Calculated properties

We ran r²SCAN on Y substituting for Ca in Ca2PdZn7 (C222) (1 in 6) (remark: doubtful) and found that its density of states within about 0.4 eV of the Fermi level is 0.389 states/eV per atom.